Relaxed structures from a DFT study of the aqueous cleavage of the Si-N bond of Si(NHSiH3)2(OH)-NHSiH3 (a cluster model of silicon nitride) by H3PO4 with H3O⁺; 3 further explicit waters, its parts already together

They can include metastable forms and fragments. Learned potentials proposed many of the starting structures.

An intermediate (25 H, 3 N, 9 O, 1 P and 4 Si atoms, charge +1, singlet), relaxed in B3LYP-D4 in a continuum of water:
42
pbc="F F F"
O -1.358 0.824 0.39
Si -0.535 0.18 -0.925
N -1.218 -1.154 -1.769
Si -1.097 -2.838 -1.384
N 0.974 0.893 -1.442
Si 2.375 -0.071 -1.864
N -1.587 1.501 -1.989
Si -3.33 1.673 -1.514
O 1.275 -2.66 1.805
P 0.83 -1.195 1.592
O 1.999 -0.263 1.984
O -0.381 -0.963 2.529
O 0.409 -0.999 0.136
O 1.939 2.049 1.042
O -0.338 1.039 4.016
O 2.808 -3.672 0.038
O -0.487 2.854 2.007
H -1.432 0.252 1.172
H -1.771 -0.962 -2.602
H 0.269 -3.397 -1.548
H -1.992 -3.546 -2.337
H -1.55 -3.145 -0.005
H 0.889 1.698 -2.065
H 2.006 -1.367 -2.482
H 3.233 -0.346 -0.689
H 3.154 0.726 -2.844
H -1.146 2.424 -1.882
H -3.849 0.355 -1.113
H -3.403 2.677 -0.438
H -4.044 2.157 -2.718
H 1.904 -3.06 1.091
H 1.983 0.738 1.627
H -1.495 1.295 -2.992
H 1.64 1.82 0.128
H 1.158 2.503 1.441
H -0.452 1.799 3.387
H -0.354 -0.136 3.194
H -1.105 1.065 4.61
H 3.595 -3.118 -0.096
H 2.339 -3.649 -0.814
H -0.934 2.301 1.325
H -0.923 3.72 2

An intermediate (25 H, 3 N, 9 O, 1 P and 4 Si atoms, charge +1, singlet), relaxed in B3LYP-D4 in a continuum of water:
42
pbc="F F F"
O -0.292 -0.404 1.341
Si -0.798 0.082 -0.151
N -1.656 -1.718 -0.271
Si -2.495 -2.242 1.25
N 0.337 -0.439 -1.531
Si -0.262 -0.098 -3.222
N -2.257 0.841 -0.613
Si -2.563 2.554 -0.718
O 1.714 2.844 1.391
P 1.366 2.362 0.029
O 2.432 1.376 -0.575
O 1.235 3.524 -1.044
O -0.011 1.675 -0.089
O 0.832 -3.144 -0.86
O 0.517 1.261 3.238
O 1.849 -2.128 1.468
O 3.683 -0.177 0.987
H 1.031 -1.58 1.543
H -0.931 -2.427 -0.478
H -1.501 -2.905 2.111
H -3.541 -3.204 0.834
H -3.113 -1.062 1.88
H 0.586 -1.454 -1.443
H -0.437 1.361 -3.321
H 0.787 -0.599 -4.131
H -1.526 -0.841 -3.37
H -3.078 0.267 -0.793
H -1.78 3.218 -1.785
H -4.005 2.675 -1.058
H -2.327 3.265 0.56
H -0.008 0.266 2.03
H 2.947 0.772 0.095
H -2.297 -1.777 -1.072
H 1.351 -2.977 -0.039
H 1.976 4.155 -1.052
H 1.361 -3.736 -1.415
H 0.97 1.94 2.681
H -0.226 1.723 3.655
H 1.241 0.053 -1.404
H 1.904 -2.643 2.287
H 3.063 -0.912 1.232
H 3.919 0.255 1.823
